DFT results

CsRbHfWB2O9 [P21] was studied in DFT (r2SCAN), where its electronic permittivity equals 2.63, its lowest optical vibration at Γ equals 22 cm⁻¹ and its highest vibration at Γ, with the longitudinal shift equals 1437 cm⁻¹.